At the rev-vdW-DF2 level, an ordered monolayer of the thiol C12H10S (R-SH → RS* + ½ H2, R = biphenyl-4-yl) on bare Ir(111) (4.49 molecules per nm², 2 per cell) (remark: not checked against measurements) shows a substrate workfunction (WF) before SAM deposition of 5.79 eV.
According to rev-vdW-DF2, an ordered monolayer of the amine C4H11N (R-NH2 → RNH2*, R = butyl) on uncoated RuO2(110) substrate (coverage 5.1 molecules nm⁻², 2 per surface cell) (remark: not checked against measurements; r2SCAN+rVV10's magnetism here may be an artefact) has a substrate workfunction (WF) before SAM deposition of 5.68 eV.
At the r2SCAN+rVV10 on rev-vdW-DF2 geometries level, an ordered monolayer of the phosphonic acid C10H6F17O3P (R-PO(OH)2 → RPO3H* + ½ H2, R = 1H,1H,2H,2H-perfluorodecyl) on (110) face of bare copper (coverage 3.72 molecules nm⁻², 2 per surface cell) (remark: not checked against measurements) shows a substrate workfunction (WF) before SAM deposition of 4.55 eV.
At the optB88-vdW on rev-vdW-DF2 geometries level, an ordered monolayer of the carboxylic acid C5H10O2 (R-COOH → RCOO* + ½ H2, R = butyl) on uncoated ZrN(100) substrate (coverage 4.77 molecules nm⁻², 1 per surface cell) (remark: not checked against measurements; noisy by about 0.05 eV) shows a substrate workfunction (WF) before SAM deposition of 2.71 eV.
According to rev-vdW-DF2, an ordered monolayer of the thiol C12H26S (R-SH → RS* + ½ H2, R = dodecyl) on bare Al(111) (4.84 molecules per nm², 1 per cell) (remark: not checked against measurements) has a substrate workfunction (WF) before SAM deposition of 4.32 eV.